{"compound": "pyrochlore TlTaO3", "method": "HSE06", "ΔEf [eV per atom]": -2.31}
{"compound": "Mg22Ti6O27", "space_group": "#166", "method": "r2SCAN", "ΔEf [eV per atom]": -2.85}